Simulation summary

GGA-PBE gives PtAsCu6 (space group Fm-3m, no. 225) a lattice parameter a of 7.487 Å.
PBE+D3(BJ) gives the point defect As_Se in MoReS3Se (space group P3m1, no. 156) (1/4 substitution) (remark: doubtful: the cells may differ in a second way, such as a distortion that only some of them made, so their differences needn't come from the stated change) a lattice parameter a of 3.142 Å, a c-axis length of 12.30 Å, a mean distance between the dopant and its 3 nearest neighbours of 2.591 Å and an atomic volume change ΔΩ/Ω_0 of -0.046 %.
r²SCAN predicts that the point defect Al_Ga (site 1 of 2) in InGa3As4 (space group Amm2, no. 38) (1/12 substitution) has a lattice parameter a of 4.083 Å, a lattice parameter b of 8.185 Å, a c-axis length of 11.57 Å, a mean distance between the dopant and its 4 nearest neighbours of 2.468 Å and an atomic volume change ΔΩ/Ω_0 of -0.001 %.
GGA-PBEsol predicts that KLiTaNbO6 (space group R3, no. 146) has a lattice parameter a of 5.558 Å and a c-axis length of 13.94 Å.
GGA-PBEsol predicts that the point defect B_C (site 2 of 2) in GeC3O8 (space group C2, no. 5) (1/6 substitution) has a lattice parameter a of 6.016 Å, a lattice parameter b of 5.982 Å, a c-axis length of 6.083 Å, a mean distance between the dopant and its 4 nearest neighbours of 1.474 Å and an atomic volume change ΔΩ/Ω_0 of 2.733 %.
GGA-PBEsol gives In substituting for Zn in Zn2GaAl3O8 (space group R-3m) (1 in 4) a lattice parameter a of 5.811 Å, a c-axis length of 14.49 Å, a mean distance between the dopant and its 4 nearest neighbours of 2.085 Å and an atomic volume change ΔΩ/Ω_0 of 3.907 %.
GGA-PBEsol predicts that lutetium nitride (space group I4/mmm, no. 139) (biaxially strained by -0.8% in the (001) plane) has a lattice parameter a of 3.296 Å and a c-axis length of 4.714 Å.
GGA-PBEsol predicts that a (100)-cut slab of lanthanum gallate (roughly 8 angstroms thick) has a lattice parameter a of 5.504 Å, a lattice parameter b of 7.772 Å, an average nearest-neighbor distance ⟨d_NN⟩ of 2.024 Å and a separation of the outermost nuclei along the surface normal of 7.429 Å.
PBE+D3(BJ) predicts that BiSb3SeTe5 (space group Cm, no. 8) has a lattice parameter a of 20.04 Å, a lattice parameter b of 4.260 Å, a c-axis length of 7.372 Å, a crystallographic density D_x of 6.866 g/cm3, an average nearest-neighbor distance ⟨d_NN⟩ of 2.967 Å and an interaxial angle β in the conventional cell of 97.11 deg.
GGA-PBEsol predicts that the point defect Al_Sn in δ-AuSn (12.5% Al doping) has a lattice parameter a of 4.288 Å, a c-axis length of 5.536 Å, a mean distance between the dopant and its 6 nearest neighbours of 2.684 Å and an atomic volume change ΔΩ/Ω_0 of -2.457 %.
GGA-PBEsol gives GaB4P5 (space group Cm, no. 8) a lattice parameter a of 11.00 Å, a lattice parameter b of 3.301 Å and a c-axis length of 8.165 Å.
r²SCAN gives Zn substituting for Ga (site 1 of 2) in GaAlN2 (space group P3m1) (1 in 8) a lattice parameter a of 3.140 Å, a c-axis length of 10.23 Å, a mean distance between the dopant and its 4 nearest neighbours of 1.989 Å and an atomic volume change ΔΩ/Ω_0 of 0.252 %.
GGA-PBE gives Co4HfZrSi4 (space group P4/mmm, no. 123) a lattice parameter a of 3.735 Å and a c-axis length of 9.638 Å.
PBE+D3(BJ) gives the point defect Bi_Pb in 4H-lead iodide (1/8 substitution) a lattice parameter a of 4.607 Å, a c-axis length of 13.77 Å, a mean distance between the dopant and its 6 nearest neighbours of 3.191 Å and an atomic volume change ΔΩ/Ω_0 of 0.522 %.
r²SCAN predicts that Si substituting for P (4-fold site) in gamma-P3N5 (space group Imm2) (1 in 12) has a lattice parameter a of 2.624 Å, a lattice parameter b of 12.90 Å, a c-axis length of 4.440 Å, a mean distance between the dopant and its 4 nearest neighbours of 1.694 Å and an atomic volume change ΔΩ/Ω_0 of 0.960 %.
GGA-PBEsol predicts that the point defect Sn_As in NaCl-type lanthanum arsenide (12.5% Sn doping) has a lattice parameter a of 6.151 Å, a mean distance between the dopant and its 6 nearest neighbours of 3.148 Å and an atomic volume change ΔΩ/Ω_0 of 2.043 %.